An In atom (with a share of the trapped electrons; neighbours O at 2.08, 2.11 and 2.14 Å; nearest metal In at 2.76 Å; 1.56 Å from the defect) at an O vacancy with one H 3.6 Å away (charge -1; as H on metal; the missing O was bonded to 2 In and 1 Zn; the metals nearest to the vacant site are In at 1.6 Å, In at 2.1 Å, In at 2.2 Å, Zn at 2.6 Å and Zn at 3.1 Å) in amorphous 3:1:1 indium-gallium-zinc oxide was studied in LAK on r2SCAN geometries (remark: such values missed their lab check, which had only other elements; a learned potential made the glass; it may ionize in a larger cell; metals trap two of the electrons, and in HSE06 such forms are almost never as stable as charge +1), where its QCC C_Q for In-115 equals 285 MHz and its EFG tensor asymmetry equals 0.79.
Within HSE06 on r2SCAN geometries, an In atom (bonded to 6 O; 3.81 Å from the defect) at interstitial H (charge -1; as H on metal; nearest metals In at 1.8 Å, Zn at 2.4 Å, Zn at 2.5 Å, In at 2.8 Å and Zn at 3.0 Å) in amorphous 2:1:3 indium-gallium-zinc oxide (remark: such values missed their lab check, which had only other elements; a learned potential made the glass; usually not the lowest form at this charge) is found to have a QCC C_Q for In-115 of -166 MHz.
Within LAK on r2SCAN geometries, an In atom (neighbours O at 2.08, 2.15, 2.19, 2.25 and 2.61 Å; H at 1.82 Å; nearest metal In at 3.04 Å; 1.82 Å from the defect) at interstitial H (charge -1; as H on metal; nearest metals In at 1.8 Å, In at 1.9 Å, Zn at 2.6 Å, In at 3.2 Å and Zn at 3.5 Å) in amorphous In-Zn mixed oxide with a molar In-to-Zn ratio of 2:1 (remark: such values missed their lab check, which had only other elements; a learned potential made the glass; usually not the lowest form at this charge) is found to have a QCC C_Q for In-115 of 315 MHz and an EFG tensor asymmetry of 0.17.
An In atom (bonded to 5 O; 2.98 Å from the defect) at interstitial H (charge +1; as a hydroxyl; nearest metals In at 2.6 Å, In at 2.7 Å, In at 2.8 Å, In at 2.9 Å and In at 3.0 Å) in amorphous In-Zn mixed oxide with a molar In-to-Zn ratio of 5:1 was studied in HSE06 on r2SCAN geometries (remark: such values missed their lab check, which had only other elements; a learned potential made the glass), where its QCC C_Q for In-115 equals -265 MHz.
Within r2SCAN with semicore states, an In atom (bonded to 6 O at 2.06 to 2.43 Å) in amorphous In-Ga oxide (In:Ga = 1:2) (defect-free, quenched sample 4) (remark: such values missed their lab check, which had only other elements; a learned potential made the glass) is found to have a QCC C_Q for In-115 of 335 MHz.
Within LAK on r2SCAN geometries, an In atom (bonded to 6 O; 2.79 Å from the defect) at interstitial H (charge -1; as a hydroxyl; nearest metals Ga at 2.3 Å, In at 2.6 Å, In at 2.8 Å, In at 2.8 Å and Ga at 3.0 Å) in amorphous 3:1:2 indium-gallium-zinc oxide (remark: such values missed their lab check, which had only other elements; a learned potential made the glass; it may ionize in a larger cell; metals trap two of the electrons, and in HSE06 such forms are almost never as stable as charge +1) is found to have a QCC C_Q for In-115 of -97 MHz.
Within LAK on r2SCAN geometries, an In atom (bonded to 5 O; 2.83 Å from the defect) at an O vacancy (charge +2; the missing O was bonded to 2 In and 2 Zn; nearest metals Zn at 2.4 Å, In at 2.5 Å, Zn at 2.7 Å, In at 2.8 Å and Zn at 2.9 Å) in amorphous In-Zn mixed oxide with a molar In-to-Zn ratio of 1:1 (remark: such values missed their lab check, which had only other elements; a learned potential made the glass) is found to have a QCC C_Q for In-115 of -99 MHz.
Within LAK on r2SCAN geometries, an In atom (bonded to 6 O; 2.69 Å from the defect) at an O vacancy (charge +2; the missing O was bonded to 4 In; nearest metals In at 2.2 Å, In at 2.4 Å, In at 2.7 Å, In at 2.8 Å and In at 3.5 Å) in amorphous 10:1:1 indium-gallium-zinc oxide (remark: such values missed their lab check, which had only other elements; a learned potential made the glass) is found to have a QCC C_Q for In-115 of -131 MHz.
Within LAK on r2SCAN geometries, an In atom (bonded to 5 O; 3.33 Å from the defect) at an O vacancy holding one H (charge -1; as H on metal; the missing O was bonded to 2 In and 2 Ga; nearest metals Ga at 1.8 Å, In at 2.4 Å, Ga at 2.5 Å, In at 3.1 Å and In at 3.3 Å) in amorphous In-Ga-Zn oxide (In:Ga:Zn = 2:3:1) (remark: such values missed their lab check, which had only other elements; a learned potential made the glass; it may ionize in a larger cell; metals trap two of the electrons, and in HSE06 such forms are almost never as stable as charge +1) is found to have a QCC C_Q for In-115 of -257 MHz.
An In atom (bonded to 4 O at 1.99 to 2.15 Å) in In2O3 (amorphous) (quenched sample no. 7, free of defects) was studied in LAK on r2SCAN geometries (remark: such values missed their lab check, which had only other elements; a learned potential made the glass), where its QCC C_Q for In-115 equals 295 MHz.
Within HSE06 on r2SCAN geometries, an In atom (bonded to 5 O; 3.64 Å from the defect) at interstitial H (charge +1; as a hydroxyl; nearest metals Ga at 2.2 Å, In at 2.6 Å, In at 2.6 Å, In at 2.7 Å and In at 2.7 Å) in amorphous In-Ga mixed oxide with a molar In-to-Ga ratio of 3:1 (remark: such values missed their lab check, which had only other elements; a learned potential made the glass) is found to have a QCC C_Q for In-115 of 142 MHz.
Within LAK on r2SCAN geometries, an In atom (bonded to 6 O; 3.69 Å from the defect) at an O vacancy holding one H (charge +1; as H on metal; the missing O was bonded to 1 In, 2 Ga and 1 Zn; nearest metals Ga at 1.9 Å, In at 2.4 Å, Zn at 2.5 Å, Ga at 2.6 Å and Ga at 3.5 Å) in amorphous 3:2:1 indium-gallium-zinc oxide (remark: such values missed their lab check, which had only other elements; a learned potential made the glass) is found to have a QCC C_Q for In-115 of -100 MHz.
An In atom (bonded to 5 O; 3.49 Å from the defect) at an O vacancy holding one H (charge -1; as H on metal; the missing O was bonded to 2 In and 1 Ga; nearest metals Ga at 1.6 Å, In at 1.9 Å, In at 2.4 Å, In at 3.1 Å and Ga at 3.1 Å) in amorphous In-Ga mixed oxide with a molar In-to-Ga ratio of 2:1 was studied in LAK on r2SCAN geometries (remark: such values missed their lab check, which had only other elements; a learned potential made the glass; metals trap two of the electrons, and in HSE06 such forms are almost never as stable as charge +1), where its QCC C_Q for In-115 equals 218 MHz.
Within LAK on r2SCAN geometries, an In atom (bonded to 5 O; 3.62 Å from the defect) at an O vacancy holding two H (charge 0; as two H on metals; the missing O was bonded to 4 Zn; nearest metals Zn at 1.9 Å, Zn at 1.9 Å, Zn at 2.3 Å, Zn at 2.4 Å and Zn at 3.1 Å) in amorphous In-Zn oxide (In:Zn = 1:5) (remark: such values missed their lab check, which had only other elements; a learned potential made the glass) is found to have a QCC C_Q for In-115 of 143 MHz.
Within HSE06 on r2SCAN geometries, an In atom (with a share of the trapped electrons; neighbours O at 2.05, 2.18 and 2.24 Å; nearest metal In at 2.69 Å; 2.12 Å from the defect) at an O vacancy holding one H (charge -1; as H on metal; the missing O was bonded to 4 In; nearest metals In at 1.8 Å, In at 2.1 Å, In at 2.5 Å, In at 2.5 Å and Ga at 3.4 Å) in amorphous 4:1:1 indium-gallium-zinc oxide (remark: such values missed their lab check, which had only other elements; a learned potential made the glass; it may ionize in a larger cell; metals trap two of the electrons, and in HSE06 such forms are almost never as stable as charge +1) is found to have a QCC C_Q for In-115 of -430 MHz and an EFG tensor asymmetry of 0.33.
An In atom (bonded to 4 O; to 5 O without the defect; 3.70 Å from the defect) at an O vacancy (charge 0; the missing O was bonded to 1 In and 2 Ga; nearest metals In at 1.3 Å, Ga at 1.6 Å, In at 3.5 Å, Ga at 3.5 Å and Ga at 3.5 Å) in amorphous In-Ga oxide (In:Ga = 1:1) was studied in DFT (r2SCAN) (remark: such values missed their lab check, which had only other elements; a learned potential made the glass; includes a lasting rearrangement of the glass), where its QCC C_Q for In-115 equals 259 MHz and its EFG tensor asymmetry equals 0.78.
An In atom (with a share of the trapped electrons; neighbours O at 2.06, 2.20 and 2.30 Å; nearest metal Zn at 2.64 Å; 3.51 Å from the defect) at interstitial H (charge -1; as a hydroxyl; nearest metals Ga at 2.6 Å, Ga at 2.7 Å, In at 2.9 Å, Ga at 3.0 Å and Ga at 3.4 Å) in InGaZnO4 (amorphous) was studied in DFT (r2SCAN) (remark: such values missed their lab check, which had only other elements; a learned potential made the glass; metals trap two of the electrons, and in HSE06 such forms are almost never as stable as charge +1; includes a lasting rearrangement of the glass), where its QCC C_Q for In-115 equals 390 MHz and its EFG tensor asymmetry equals 0.80.
Within HSE06 on r2SCAN geometries, an In atom (neighbours O at 2.04, 2.14, 2.15 and 2.23 Å; H at 1.81 Å; nearest metal Zn at 3.10 Å; 1.81 Å from the defect) at an O vacancy holding one H (charge -1; as H on metal; the missing O was bonded to 3 In and 1 Ga; nearest metals In at 2.2 Å, In at 2.6 Å, Ga at 2.7 Å, In at 2.8 Å and In at 3.3 Å) in amorphous 5:1:6 indium-gallium-zinc oxide (remark: such values missed their lab check, which had only other elements; a learned potential made the glass; it may ionize in a larger cell; metals trap two of the electrons, and in HSE06 such forms are almost never as stable as charge +1) is found to have a QCC C_Q for In-115 of 323 MHz and an EFG tensor asymmetry of 0.71.
An In atom (bonded to 5 O at 2.07 to 2.25 Å) in amorphous 2:1:1 indium-gallium-zinc oxide (quenched sample no. 8, free of defects) was studied in LAK on r2SCAN geometries (remark: such values missed their lab check, which had only other elements; a learned potential made the glass), where its QCC C_Q for In-115 equals 127 MHz.
An In atom (bonded to 5 O; 2.72 Å from the defect) at interstitial H (charge -1; as a hydroxyl; nearest metals Zn at 2.5 Å, Zn at 2.6 Å, Zn at 2.6 Å, Zn at 2.6 Å and In at 2.7 Å) in amorphous 1:1:2 indium-gallium-zinc oxide was studied in HSE06 on r2SCAN geometries (remark: such values missed their lab check, which had only other elements; a learned potential made the glass; it may ionize in a larger cell; metals trap two of the electrons, and in HSE06 such forms are almost never as stable as charge +1; includes a lasting rearrangement of the glass), where its QCC C_Q for In-115 equals 263 MHz.
An In atom (bonded to 5 O; 2.12 Å from the defect) at an O vacancy (charge +2; the missing O was bonded to 2 In and 1 Zn; nearest metals In at 2.1 Å, Zn at 2.2 Å, In at 2.3 Å, Zn at 2.6 Å and Zn at 3.2 Å) in amorphous In-Zn mixed oxide with a molar In-to-Zn ratio of 1:2 was studied in DFT (r2SCAN) (remark: such values missed their lab check, which had only other elements; a learned potential made the glass; the sign means little, as η is near 1), where its QCC C_Q for In-115 equals 251 MHz and its EFG tensor asymmetry equals 0.96.